{"compound": "NH2/NH3-terminated AlN(0001) (3:1, one adsorbate on each top Al atom)", "system": "surface Al atom (bonded to 4 N; 1.8 Å below the surface's top heavy atom; one of 12 alike)", "method": "PBEsol ΔSCF on r2SCAN+rVV10 geometries", "remark": "its lab check passed, but had no case like this; the slab has an unscreened polarization field; the slab's own field lowers the top's lines by roughly 0.55 eV against the substrate's", "Al 2p3/2 relative binding energy (substrate line set to zero) [eV]": -0.35}
{"compound": "hydroxylated α-Al2O3(0001), with 15.3 bridging OH per nm²", "system": "surface Al atom (bonded to 5 O, and to O of the adsorbate; 0.9 Å below the adsorbate-free surface's top heavy atom) beside the adsorbed product of the step OH* + MeSO3H → O3SMe* + H2O, coverage 0.73 per nm²", "method": "r2SCAN ΔSCF on r2SCAN+rVV10 geometries", "remark": "its lab check passed, but had no case like this; the product may have lower forms", "Al 2p3/2 relative binding energy (substrate line set to zero) [eV]": 0.31, "Al 2p3/2 CLS in the initial-state approximation, relative to the substrate peak [eV]": 0.15, "final-state term of ΔE_B(Al 2p3/2) relative to the substrate peak [eV]": 0.16}
{"compound": "bare RuAl(110)", "system": "surface Al atom (bonded to 6 Ru and 3 Al, and to F of the adsorbate; 0.1 Å above the adsorbate-free surface's top heavy atom) beside intact adsorbed TaF5, coverage 1.00 per nm²", "method": "RPBE ΔSCF on r2SCAN+rVV10 geometries", "remark": "its lab check passed, but had no case like this", "Al 2p3/2 relative binding energy (substrate line set to zero) [eV]": 0.73}
{"compound": "(101) surface of α-cristobalite SiO2 with a single-silanol density of 4.9 nm⁻²", "system": "Al atom (in C12H31AlN3; bonded to 3 N, and to O of the surface) of reacted Al(NEt2)3 (turned into C12H31AlN3 (with H from the slab, on O)), surface coverage 0.61 nm⁻²", "method": "PBEsol ΔSCF on r2SCAN+rVV10 geometries", "remark": "not checked against measurements; other products may be lower", "core-level Al 2p3/2 binding-energy shift (relative to Al bonded to 3 N in gaseous Al(NEt2)3) [eV]": 0.57}
{"compound": "clean NiAl(110)", "system": "surface Al atom (bonded to 6 Ni and 2 Al, and to O of the adsorbate; 0.2 Å above the adsorbate-free surface's top heavy atom) beside intact adsorbed EtCOOH, surface coverage 1.08 nm⁻²", "method": "RPBE ΔSCF on r2SCAN+rVV10 geometries", "remark": "its lab check passed, but had no case like this", "Al 2p3/2 relative binding energy (substrate line set to zero) [eV]": 0.49}